Formula & System & Theory & Remark & Computed HOMO–LUMO gap at Γ of the initial molecule-free cell [eV] & Computed reactant-state energy gap of the cell at the Gamma point (molecule alongside) [eV] & Computed Eg(Γ) at the transition state [eV] & Computed Eg(Γ) of the product cell [eV] \\
\hline
amorphous MgSiO3 & reaction Si-O + H2 → Si-H + H-O of one molecule with one Si-O bond, at one 1.62 Å bond picked for a low product, with the attacked Si bonded to 4 O, and the leaving O to 1 Si and 2 Mg at angles of 91° and 170° to the bond & PBE0-D3(BJ) on r2SCAN+rVV10 geometries & a learned potential made the glass & 6.18 & 6.00 & 5.61 & 6.47 \\